Computed values

At the PBEsol level, Au3Pd4Sn2 (space group P-3m1) shows a lowest zone-center optical phonon frequency (negative if imaginary) of 43.33 1/cm.
According to PBEsol, alpha-nickel(II) sulfide (+2% equibiaxial strain in (0001), other strain components zero) has a lowest zone-center optical phonon frequency (negative if imaginary) of 64.00 1/cm.